crystal & symmetry & system & functional & remark & result \\
\hline
LiICl$_{2}$ & P6$_{3}$/mmc & - & r2SCAN & - & E$_{onset}$ (α = 10 μm⁻¹) 3.533 eV; power reflection coefficient at 589 nm 14.31 %; n at 589 nm 2.216; Im(ñ) at 589 nm 0.033; n at 193 nm 1.531; Im(ñ) at 193 nm 0.440 \\
Co$_{4}$TiGe$_{3}$ & I4/mmm & +2.4% (001) biaxial strain, out-of-plane dimension fixed & PBEsol & - & average distance from each atom to its closest neighbor 2.500 Å; smallest first-neighbour distance of titanium 2.537 Å; longest Ti bond length in the first coordination shell 2.954 Å \\
CuVF6 & R-3 & - & PET-MAD-S 1.6+D3(BJ) (machine-learned potential) & - & incompressibility 38 GPa \\
Ag3Cd2SbO6 & C2/m & on the lattice of Ag3Cd2BiO6 & MACE-MPA-0 (machine-learned potential) & - & G$_{Hill}$ 26.09 GPa; Young's modulus (Voigt–Reuss–Hill average) 70.16 GPa; Hill-averaged Poisson ratio 0.345; v$_{L}$ (polycrystal) 4.158 km s⁻¹; isotropic aggregate V$_{S}$ 2.024 km s⁻¹; Debye temperature (elastic) 265.1 K \\
Ba$_{4}$N$_{2}$S & Fd-3m & - & PBEsol & doubtful: the cell is unstable against strain in DFT & elastic stiffness constant C$_{11}$ 36.38 GPa; elastic stiffness constant C$_{12}$ 44.32 GPa; elastic stiffness constant C$_{44}$ 14.64 GPa \\
Ga$_{2}$ZnCo$_{9}$ & P4/mmm & - & GAM & - & theoretical band-gap energy 0.0 eV \\
V$_{5}$Zr & Cmmm & - & PBEsol & - & electronic density of states near the Fermi level (within about 0.2 eV) 1.724 states/eV per atom \\
CrS & P6$_{3}$/mmc & - & vdW-DF-cx & not the ground state & net magnetic moment μ 1.3 μ_B/atom \\
CuBaPO$_{4}$ & I-4 & - & SevenNet-l3i5 (machine-learned potential) & without LO-TO splitting & maximum zone-center phonon frequency (no LO-TO splitting) 952 cm⁻¹ \\
GaAuLaCa & F-43m & - & SCAN+rVV10 & - & cell volume per atom 25 A^3/atom \\
Ni2AuSn & Amm2 & - & SevenNet-0 (machine-learned potential) & doubtful: it relaxed to a cell whose proportions differ from the given one's by over 8% & incompressibility 118 GPa \\
SrGaTaO5 & C2/c & - & DD-RSH-CAM & - & theoretical smallest direct gap 6.614 eV \\
kesterite Cu2ZnGeS4 & I-4 & - & PET-MAD-S 1.6 (machine-learned potential) & - & G$_{Hill}$ 32.15 GPa; Young's modulus (Voigt–Reuss–Hill average) 84.48 GPa; elastic stiffness constant C$_{11}$ 100.3 GPa; elastic stiffness constant C$_{12}$ 62.67 GPa; elastic stiffness constant C$_{13}$ 63.40 GPa; elastic stiffness constant C$_{33}$ 101.0 GPa \\
MgC$_{2}$ & P4$_{2}$/mnm & biaxial ε$_{∥}$ = -0.8%, (001) plane & PBEsol & - & theoretical band-gap energy 2.3 eV \\
AuS & P2$_{1}$/c & - & r2SCAN+D3(BJ) & - & Debye temperature (elastic) 186.9 K \\
YScCTe & P63mc & on the lattice of YScCSe & HSE06 & - & theoretical band-gap energy 0.0 eV \\